AlPdIrZr in F-43m
functional: rev-vdW-DF2
N(E) within ~0.2 eV of E_F: 0.565 states/eV per atom
mean Fermi velocity ⟨v_F⟩: 4.447 10⁵ m/s

ordered Rb0.5Cs0.5ScSe2 in P-6m2, fixed RbCsSc2S4 cell
functional: evGW@r2SCAN
calculated minimum vertical band gap: 4.021 eV

VTiTa2N4 in P4mm
functional: r2SCAN+rVV10
N(E) within ~0.2 eV of E_F: 0.499 states/eV per atom

SnMgCl6 in R-3
functional: r2SCAN+D3(BJ)
remark: without LO-TO splitting
top zone-centre optical mode: 317 cm^-1

SnBi2PbO6 in R3
functional: LDA
lowest zone-center optical phonon frequency (negative if imaginary): 81.16 cm^-1

ordered Sn0.2Ge0.8S0.2Se0.8 in R3m
functional: r2SCAN
calculated minimum vertical band gap: 0.565 eV

PdIr in P4/mmm
functional: PBEsol
Debye characteristic temperature from elastic data: 378.1 K

PtNO2F6 in Cmmm, at 3 GPa
functional: HSE06+D3(BJ)
net magnetic moment μ: 0.10 Bohr magnetons per atom

Ta2TiMoP4 in P3m1
functional: vdW-DF3-opt1
ΔE_f: -0.94 eV atom⁻¹

NaCaCoH6 in F-43m
functional: LDA
remark: without LO-TO splitting
top zone-centre optical mode: 1900 cm^-1

ordered In0.2Ga0.6Al0.2Sb in R3m, -2% (0001) biaxial strain
functional: r2SCAN
lowest zone-center optical phonon frequency (negative if imaginary): 30.05 cm^-1

BiAlF6 in R-3, at 12 GPa
functional: PBEsol
lowest zone-center optical phonon frequency (negative if imaginary): 88.50 cm^-1

4H-SnS2, +4.5% (0001) biaxial strain, out-of-plane dimension fixed
functional: LDA
E_strain: 41.61 meV per atom
average in-plane stress (σ_xx + σ_yy)/2 (tensile > 0): 6.149 GPa

ordered Y2Hf0.5Zr0.5Zn3 in C2/m
functional: vdW-DF-cx
N(E) within ~0.4 eV of E_F: 0.902 states/eV per atom

BaGeN2 in P4/nmm
functional: r2SCAN
lowest zone-center optical phonon frequency (negative if imaginary): 73.94 cm^-1

Cd3Mg3S4Se2 in P4mm
functional: PET-OMat-S (machine-learned potential)
isotropic shear modulus μ (Hill approximation): 36.97 GPa
Young's modulus (Voigt–Reuss–Hill average): 93.34 GPa
elastic stiffness constant C11: 115.6 GPa
elastic stiffness constant C12: 40.01 GPa
elastic stiffness constant C13: 40.60 GPa
elastic stiffness constant C33: 116.0 GPa